r²SCAN gives Zr16PbC8Te7 (P-6m2) a rigidity modulus of 90 GPa and a modulus of elasticity in tension of 223 GPa.
r²SCAN gives Au₂₄Cu₅K₇ (Immm) a rigidity modulus of 28 GPa and a modulus of elasticity in tension of 74 GPa.
r2SCAN+rVV10 predicts that Pd19Ga2Te30Br6 (P-1) has a rigidity modulus of 16 GPa and a modulus of elasticity in tension of 43 GPa.
r²SCAN gives Ni₂TiUH₆ (Amm2) a rigidity modulus of 55 GPa and a modulus of elasticity in tension of 146 GPa.
r2SCAN+rVV10 predicts that Sn₁₆In₃₁MoSbTe₁₅ (P1) has a rigidity modulus of 17 GPa and a modulus of elasticity in tension of 44 GPa.
r2SCAN+rVV10 gives RbNa2Al4Ti6N13 (P3m1) a rigidity modulus of 101 GPa and a modulus of elasticity in tension of 253 GPa.
r²SCAN predicts that HfRe (Pm-3m) has a rigidity modulus of 83 GPa and a modulus of elasticity in tension of 222 GPa.
r²SCAN gives LiBa4Ta3N8 (P21/c) a rigidity modulus of 34 GPa and a modulus of elasticity in tension of 87 GPa.
r²SCAN predicts that orthorhombic Cu₃LaBa₂O₇ has a rigidity modulus of 62 GPa and a modulus of elasticity in tension of 160 GPa.
r2SCAN+rVV10 gives SbS (P2₁/c) a rigidity modulus of 6 GPa and a modulus of elasticity in tension of 15 GPa.
r²SCAN gives Ir₄LaCsSi₄ (P4/nmm) a rigidity modulus of 51 GPa and a modulus of elasticity in tension of 124 GPa.
r2SCAN+rVV10 gives Y2Zr2O7 (Fd-3m) a rigidity modulus of 98 GPa and a modulus of elasticity in tension of 248 GPa.
r²SCAN predicts that Hf₃InB₄Bi (P3m1) has a rigidity modulus of 73 GPa and a modulus of elasticity in tension of 174 GPa.
r²SCAN gives ScGeTe (P4/nmm) a rigidity modulus of 42 GPa and a modulus of elasticity in tension of 103 GPa.
r²SCAN predicts that Ta3V2Si3C (P63/mcm) has a rigidity modulus of 144 GPa and a modulus of elasticity in tension of 356 GPa.
r²SCAN predicts that NbP (I4₁md) has a rigidity modulus of 117 GPa and a modulus of elasticity in tension of 292 GPa.
r2SCAN+rVV10 gives Ba₄Na₂O₅ (P1̄) a rigidity modulus of 28 GPa and a modulus of elasticity in tension of 74 GPa.
r²SCAN predicts that CuGeTeO₆ (C2) has a rigidity modulus of 50 GPa and a modulus of elasticity in tension of 133 GPa.
GGA-PBEsol predicts that Al₃Ga₅GeO₁₄ (P1) has a rigidity modulus of 106 GPa and a modulus of elasticity in tension of 273 GPa.
r²SCAN gives MnAlB (Cmcm) a rigidity modulus of 106 GPa and a modulus of elasticity in tension of 250 GPa.
r²SCAN gives ReW₃Si₈ (Cmmm) a rigidity modulus of 189 GPa and a modulus of elasticity in tension of 448 GPa.
r²SCAN predicts that Ga₃ZnHgAs₃Se₂ (P1) has a rigidity modulus of 34 GPa and a modulus of elasticity in tension of 86 GPa.
r2SCAN+rVV10 predicts that CsCuSc2S4 (P2/m) has a rigidity modulus of 37 GPa and a modulus of elasticity in tension of 93 GPa.
r²SCAN predicts that MoTaBC (Cmcm) has a rigidity modulus of 220 GPa and a modulus of elasticity in tension of 541 GPa.